First-principles data

Crystal & Space group & Case & Functional & Remark & Substitutional energy [eV] \\
\hline
orthorhombic Cu3PS2Se2 & Pmn21 & point defect I(Se) (site 1 of 2), 1 in every 8 substituted & HSE06 & doubtful: it includes the strain energy of another functional's geometry & 1.18 \\
trigonal TaW2MoP4 & P3m1 & point defect B(P) (next to 3 Mo and 3 W), 1 in every 16 substituted & PBEsol & - & 0.74 \\
RbZn2BO3Br2 & R32 & Ga substituting for Zn, 1 in 8 & PBEsol & - & 1.37 \\
Nb3TiC2Ge2 & P3m1 & V substituting for Ti, 1 in 4 & r2SCAN+SOC & doubtful: it includes the strain energy of another functional's geometry & 0.84 \\
chalcopyrite AgAlTe2 & - & point defect Hf(Ag), 1 in every 10 substituted & PBEsol & doubtful & 2.42 \\
tetragonal Rb3IrO4 & I4/mmm & point defect Rh(Ir), 1 in every 4 substituted & PBEsol & - & 1.10 \\
cubic SrTiO3 & Pm-3m & W substituting for Ti, 1 in 8 & r2SCAN+rVV10 & - & 3.97 \\
trigonal Sr3Cu2Zn2As4 & P-3m1 & point defect Hg(Cu), 1 in every 6 substituted & SOGGA & doubtful: it includes the strain energy of another functional's geometry & 0.78 \\
rhombohedral LiSr3IrO6 & R-3c & point defect Na(Sr), 1 in every 12 substituted & PBEsol & - & 3.22 \\
SnGe13C2 & Cm & Al substituting for Ge (site 1 of 13), 1 in 39 & PBEsol & - & 0.17 \\
tetragonal TiVMo6 & P4/mmm & point defect Nb(V), 1 in every 4 substituted & r2SCAN+SOC & - & 0.11 \\
Y4AsSe3 & Cmmm & Te substituting for Se (site 1 of 2), 1 in 12 & PBEsol & - & 1.04 \\
tetragonal Y2RuFeSi2 & P-4m2 & point defect Ga(Si), 1 in every 8 substituted & TM & doubtful: it includes the strain energy of another functional's geometry & 1.10 \\
monoclinic ZrNi2Al5 & C2/m & point defect Hf(Zr), 1 in every 4 substituted & OFR2 & doubtful: it includes the strain energy of another functional's geometry & 0.38 \\
ZnAl3 & C2/m & In substituting for Zn, 1 in 9 & r2SCAN & - & 0.52 \\
rhombohedral Cs2InBiI6 & R-3 & point defect Pb(Bi), 1 in every 4 substituted & HSE06 & doubtful: it includes the strain energy of another functional's geometry & -0.22 \\
tetragonal BaZn3Al4 & P4/mmm & point defect Ga(Al), 1 in every 16 substituted & r2SCAN+D3(BJ)-ATM+SOC & doubtful: it includes the strain energy of another functional's geometry & -0.13 \\
orthorhombic Ca2RhPt3Si4 & C222 & point defect Sc(Ca), 1 in every 6 substituted & r2SCAN & - & -0.08 \\
tetragonal Sc4TiN4 & I4/m & point defect W(Sc), 1 in every 16 substituted & r2SCAN & - & 2.91 \\
tetragonal La2Rh4Ge3Si & P-4m2 & point defect Ag(Rh) (site 1 of 3), 1 in every 16 substituted & WC & doubtful: it includes the strain energy of another functional's geometry & 1.44 \\
cubic Laves phase HfCo2 & - & point defect Fe(Co), 1 in every 16 substituted & PBEsol & - & 0.13 \\
TaRhSi & Pnma & V substituting for Ta, 1 in 8 & HSE06 & - & 0.71 \\
tetragonal SrMg6Ge2 & P4/mmm & point defect Bi(Ge), 1 in every 8 substituted & PET-OMat-S (machine-learned potential) & - & 0.34 \\
LaCu7O12 & Im-3 & Cd substituting for Cu (6-fold site), 1 in 14 & PBEsol & - & 0.14 \\
hexagonal WRh3 & P63/mmc & point defect Mo(W), 1 in every 6 substituted & r2SCAN & - & 0.07 \\
orthorhombic W2MoReS8 & Imm2 & point defect Ta(W), 1 in every 4 substituted & rev-vdW-DF2 & doubtful: it includes the strain energy of another functional's geometry & -1.13 \\
orthorhombic SrCoO2Br & Cmcm & point defect Te(Br), 1 in every 6 substituted & r2SCAN & - & 2.83 \\
cubic RhCoAl2 & Fm-3m & point defect Ru(Co), 1 in every 8 substituted & HSE06 & doubtful & -1.52 \\
L12 Pd3Sn & Pm-3m & point defect Pt(Pd), 1 in every 24 substituted & SevenNet-l3i5 (machine-learned potential) & - & 0.06 \\
tetragonal TaRh2Zn & I4/mmm & point defect Ga(Zn), 1 in every 8 substituted & PBEsol & - & -0.42 \\
tetragonal Ga2S2Te & I41md & point defect Cu(Ga), 1 in every 16 substituted & r2SCAN & - & 2.46 \\
tetragonal SnSi5C6 & P-4m2 & point defect Bi(Sn), 1 in every 4 substituted & r2SCAN+SOC & - & 3.60 \\